Calculated properties

We ran r²SCAN on Au6PdHf2 [C2/m] and found that its average Bader volume of Hf is 12.7 Å³, its average Bader volume of Pd is 16.9 Å³ and its average Bader volume of Au is 19.6 Å³. We ran r2SCAN+rVV10 on K2LiTl3I6 [C2/m] and found that its average Bader volume of K is 22.1 Å³, its average Bader volume of Li is 4.7 Å³, its average Bader volume of Tl is 34.3 Å³ and its average Bader volume of I is 53.9 Å³. We ran r2SCAN+rVV10 on RbGe2Br5 [Cmcm] and found that its average Bader volume of Rb is 27.9 Å³, its average Bader volume of Ge is 18.4 Å³ and its average Bader volume of Br is 36.7 Å³. We ran r²SCAN on AuLa2Si [P2_1/m] and found that its average Bader volume of La is 24.4 Å³, its average Bader volume of Au is 31.1 Å³ and its average Bader volume of Si is 29.4 Å³. We ran r²SCAN on Ir2TiZrSb2 [Pm] and found that its average Bader volume of Zr is 14.1 Å³, its average Bader volume of Ti is 10.9 Å³, its average Bader volume of Ir is 24.9 Å³ and its average Bader volume of Sb is 23.3 Å³. When RuNbB3 [Cmcm] is calculated with r²SCAN, the average Bader volume of Nb is 11.1 Å³, the average Bader volume of Ru is 13.1 Å³ and the average Bader volume of B is 7.6 Å³. When RuHf3 [Immm] is calculated with r²SCAN, the average Bader volume of Hf is 17.6 Å³ and the average Bader volume of Ru is 24.9 Å³. We ran r²SCAN on Sn4ZnMg3Sr2 [P-4m2] and found that its average Bader volume of Sr is 22.2 Å³, its average Bader volume of Mg is 8.0 Å³, its average Bader volume of Zn is 21.6 Å³ and its average Bader volume of Sn is 45.1 Å³. We ran r²SCAN on ordered La3Mg0.5Zn0.5 [I4/mmm] and found that its average Bader volume of La is 35.3 Å³, its average Bader volume of Mg is 26.6 Å³ and its average Bader volume of Zn is 31.9 Å³. We ran r²SCAN on PtHfY [Pnma] and found that its average Bader volume of Y is 16.3 Å³, its average Bader volume of Hf is 16.5 Å³ and its average Bader volume of Pt is 34.9 Å³. When Au2Ag2ZrMg2Sc [P-4m2] is calculated with r²SCAN, the average Bader volume of Sc is 11.4 Å³, the average Bader volume of Mg is 6.0 Å³, the average Bader volume of Zr is 14.7 Å³, the average Bader volume of Ag is 25.0 Å³ and the average Bader volume of Au is 30.6 Å³. We ran r²SCAN on Pt12Ni3Fe [P4/mmm] and found that its average Bader volume of Fe is 9.3 Å³, its average Bader volume of Ni is 9.9 Å³ and its average Bader volume of Pt is 15.9 Å³. When NiRu2Si [P4/mmm] is calculated with r²SCAN, the average Bader volume of Ru is 14.6 Å³, the average Bader volume of Ni is 9.7 Å³ and the average Bader volume of Si is 9.7 Å³. When Sn4Ca4Sr3 [Immm] is calculated with r²SCAN, the average Bader volume of Sr is 24.3 Å³, the average Bader volume of Ca is 16.9 Å³ and the average Bader volume of Sn is 60.2 Å³. When Ba2Zn3In4Sn [P-4m2] is calculated with r²SCAN, the average Bader volume of Ba is 28.4 Å³, the average Bader volume of Zn is 22.1 Å³, the average Bader volume of In is 28.3 Å³ and the average Bader volume of Sn is 30.7 Å³. We ran r²SCAN on Ga4PbS7 [Pc] and found that its average Bader volume of Pb is 30.7 Å³, its average Bader volume of Ga is 12.4 Å³ and its average Bader volume of S is 28.9 Å³. We ran r2SCAN+rVV10 on Ac2CeRb3S6 [C2/m] and found that its average Bader volume of Rb is 28.9 Å³, its average Bader volume of Ce is 21.0 Å³, its average Bader volume of Ac is 25.2 Å³ and its average Bader volume of S is 36.7 Å³. When SnPd7 [Fm-3m] is calculated with r²SCAN, the average Bader volume of Pd is 15.5 Å³ and the average Bader volume of Sn is 15.1 Å³. When Sn2AgBaSe6 [C2/c] is calculated with r2SCAN+rVV10, the average Bader volume of Ag is 19.6 Å³, the average Bader volume of Ba is 29.1 Å³, the average Bader volume of Sn is 19.8 Å³ and the average Bader volume of Se is 34.1 Å³. We ran r²SCAN on BaMgAl3 [I-4m2] and found that its average Bader volume of Ba is 27.9 Å³, its average Bader volume of Mg is 8.5 Å³ and its average Bader volume of Al is 29.9 Å³. We ran r²SCAN on Nb4CaO11 [P6_322] and found that its average Bader volume of Ca is 12.6 Å³, its average Bader volume of Nb is 8.9 Å³ and its average Bader volume of O is 13.8 Å³. When ScPd6Cu [P4/mmm] is calculated with r²SCAN, the average Bader volume of Sc is 9.7 Å³, the average Bader volume of Pd is 16.4 Å³ and the average Bader volume of Cu is 11.5 Å³. When Ca8RhAu2 [C2/m] is calculated with r²SCAN, the average Bader volume of Ca is 23.4 Å³, the average Bader volume of Rh is 53.7 Å³ and the average Bader volume of Au is 57.2 Å³. When Y2CSe [P6_3/mmc] is calculated with r²SCAN, the average Bader volume of Y is 14.7 Å³, the average Bader volume of C is 21.7 Å³ and the average Bader volume of Se is 30.3 Å³.